First-principles data

r2SCAN+U run on rhombohedral YbFeF₆ in R3̄, rhombohedral finished: c-axis electron effective mass = 36 mₑ